Calculated properties

* AgHgSc2Au4Si4 (space group Imm2): PET-MAD-S 1.6 (machine-learned potential) polycrystalline shear wave velocity 1.810 km/s, Debye temperature derived from elastic moduli 231.6 K
* Cs2O8IBr (space group I-4m2, No. 119), (001) biaxial strain, ε = +1%: HSE06+BSE lowest direct exciton binding energy 2.854 eV, lowest dipole-allowed exciton energy 3.185 eV
* ordered Sn0.125Si0.375Ge0.5 (space group Pm, No. 6): PET-OMat-S (machine-learned potential) (remark: without LO-TO splitting) maximum zone-center phonon frequency (no LO-TO splitting) 440 cm-1
* Gd3TiO (space group P-4m2, No. 115): DFT-r2SCAN (remark: doubtful) volume 22.8 A^3/atom
* InGaAlSb2As (space group Cc, No. 9): r2SCAN+D3(BJ)-ATM volume 28.3 A^3/atom
* TiTa3C2P2 (space group P3m1, No. 156), fixed TiV3C2P2 cell: DFT-r2SCAN electron-phonon resistivity at 300 K 9.3 micro-ohm cm
* Li4CuNI2 (space group Immm, No. 71): PET-MAD-S 1.6 (machine-learned potential) heat of formation -0.92 eV per atom
* RbLi2As (space group Fm-3m, No. 225): AM05 (remark: without LO-TO splitting) maximum zone-center phonon frequency (no LO-TO splitting) 240 cm-1
* SiH3Br (space group Pmn21, No. 31): r2SCAN+D3(BJ) calculated smallest valence-to-conduction band gap at the same k-point 5.008 eV
* cristobalite-type AlPO4 (space group I-4, No. 82), +1.5% uniaxial deformation along [100]: DFT-PBEsol lowest Γ-point phonon frequency excluding acoustic modes (imaginary reported as negative) 104.1 cm-1
* ordered HfIn0.5Al0.5 (space group I-4m2, No. 119): DFT-r2SCAN volume 20.4 A^3/atom
* Pb2CdSeS2 (space group C2/c, No. 15): DFT-PBEsol (remark: doubtful: it relaxed to a cell whose proportions differ from the given one's by over 8%) direction-averaged hole mass m_h (harmonic mean) 0.208 mₑ, Voigt–Reuss–Hill shear modulus 26.37 GPa, Young's modulus E in the Hill approximation 69.20 GPa, maximum phonon frequency at Γ (simulation cell) 232.0 cm-1, ΔE_mix vs. Immm Pb2CdS3 and Immm Pb2CdSe3 3.566 meV per atom, ν_VRH 0.312
* CdBe5S5Se (space group P3m1): DFT-HSE06 volume 16.3 A^3/atom
* IrCuAl4 (space group R-3m, No. 166): DFT-PBEsol volume 16.3 A^3/atom
* CsBeCl3 (space group C2/m, No. 12): DFT-PBEsol volume 28.1 A^3/atom
* In5SnSb3Te (space group P1, No. 1), -2.4% uniaxial deformation along [010]: DFT-r2SCAN a 6.622 Å, lattice parameter b 7.870 Å, cell length c 8.124 Å, ρ_calc 5.561 g/cm3, average distance from each atom to its closest neighbor 2.811 Å, shortest Sb nearest-neighbour distance 2.814 Å